Simulation summary

MgHg4S5 (space group I-4) (+1.5% uniaxial strain along [110]) was studied in r²SCAN, where its lattice constant c equals 5.824 Å, its density equals 6.443 g/cm³, its mean distance to the nearest neighbour equals 2.509 Å, its shortest distance from S to its first shell of neighbours equals 2.450 Å, its longest distance from S to its first shell of neighbours equals 2.580 Å and its mean transverse strain equals -0.604 %.

BaSrHfTiO6 (space group F-43m) (-2.4% biaxial strain in the (001) plane) was studied in PBEsol (remark: doubtful), where its energy relative to the unstrained cell equals 20.31 meV/atom.

Within MACE-MPA-0 (machine-learned potential), BaSrZr2O6 (space group I-42m, tetragonal) (remark: without LO-TO splitting) is found to have a highest zone-center phonon frequency of 745 cm⁻¹.

Within PBEsol, Cd2ZnS2Se (space group Imm2, orthorhombic) is found to have a volume of 23.9 Å³ per atom.

BaPbTi2O6 (space group Pmm2, orthorhombic) was studied in PBEsol, where its lowest optical phonon at the zone centre (negative if imaginary) equals -40.83 cm⁻¹, its mean electronic relative permittivity equals 6.775 and its long-wavelength refractive index (mean over directions) equals 2.603.

BaCdAsF (space group P4/nmm, tetragonal) was studied in GW (G0W0 from PBE), where its calculated band gap equals 1.58 eV.

Measurements on unstrained HfN (Fm-3m) find a density of 13.7 g/cm³. HfN (space group P6_3/mmc, hexagonal) (biaxial ε_∥ = -3%, (0001) plane) was studied in PBEsol, where its lattice constant a equals 3.036 Å, its lattice constant c equals 5.493 Å, its density equals 14.58 g/cm³, its mean distance to the nearest neighbour equals 2.227 Å, its shortest distance from Hf to its first shell of neighbours equals 2.227 Å and its longest distance from Hf to its first shell of neighbours equals 2.227 Å.

GeC (space group P6_3mc, hexagonal) (lattice fixed to that of SiC) was studied in GW (G0W0 from PBE), where its calculated band gap equals 3.10 eV.

ClF3 (space group Cmc21) was studied in PBE0, where its calculated band gap equals 5.43 eV.

FeNiP (space group Pm) was studied in PET-OMat-S (machine-learned potential), where its shear modulus (Hill average) equals 78.61 GPa, its Young's modulus (Hill average) equals 208.4 GPa, its Poisson's ratio (Hill average) equals 0.326, its longitudinal speed of sound in a polycrystal equals 6.457 km/s, its transverse speed of sound in a polycrystal equals 3.281 km/s and its elastic Debye temperature equals 491.8 K.

As measured, unstrained MoTe2 (2H, P63/mmc) has a band gap of 1.0 eV (bulk, indirect). Within MS2, 2H-MoTe2 (space group P6_3/mmc, hexagonal) (+1% strain applied along the [11-20] axis) is found to have a calculated band gap of 0.81 eV.

Within PBE0@PBE, AuAlSe2 (space group Pmn2_1, orthorhombic) (-2.4% strain applied along the [100] axis) (remark: doubtful: the step to a band edge, which was taken from another method's bands, may not hold here) is found to have a calculated smallest direct gap of 1.545 eV.

V2Se5 (space group I4/mmm, tetragonal) (at 4 GPa) was studied in PBEsol (remark: doubtful: the k-mesh, or the interpolation on it, may be too coarse), where its density of states within about 0.2 eV of the Fermi level equals 0.701 states/eV per atom.

Within rev-vdW-DF2, Ge2SSe (space group P4/mmm) is found to have a density of 5.019 g/cm³, a mean distance to the nearest neighbour of 2.768 Å, a lattice constant a of 3.914 Å, a lattice constant c of 5.535 Å and a shortest distance from Ge to another atom of 2.768 Å.

Os2CdZn4Ga (space group R-3m, rhombohedral) (at 8 GPa) was studied in PBE, where its volume equals 14.3 Å³ per atom.

Within PBE, In2GaAlSb4 (space group Fmm2) (+1.5% biaxial strain in the (001) plane) is found to have an energy relative to the unstrained cell of 2.665 meV/atom and a mean in-plane stress, positive in tension of 0.895 GPa.

Within PBE, NaAuHg (space group P-6m2, hexagonal) is found to have an elastic Debye temperature of 114.1 K.

InB3N4 (space group Pmm2, orthorhombic) was studied in LDA (remark: doubtful: it includes the strain energy of another functional's geometry), where its formation energy equals -0.33 eV per atom.

Within r²SCAN, gamma′-TiNi3 is found to have a bulk modulus of 216 GPa.

Within LDA, Zr10SiAsSb6 (space group P-31m, trigonal) (-1% strain applied along the [0001] axis) is found to have a volume of 20.0 Å³ per atom.

Within PET-OMAD-S (machine-learned potential), Pt2Bi (space group P4/nmm, tetragonal) (biaxial ε_∥ = +0.5%, (100) plane) is found to have a volume of 19.2 Å³ per atom.

Within PBEsol, Ta3Si5C8 (space group P-4, tetragonal) is found to have a density of states within about 0.4 eV of the Fermi level of 0.368 states/eV per atom.

Within PBEsol, ordered CoGe0.25Si0.75 (space group R3, rhombohedral) (+1.5% strain applied along the [0001] axis) is found to have an energy relative to the unstrained cell of 2.141 meV/atom and a uniaxial stress, positive in tension of 4.267 GPa.

Within PBEsol, hedenbergite (CaFeSi2O6) (biaxial ε_∥ = -2%, (100) plane) is found to have a net magnetic moment of 0.40 μB per atom.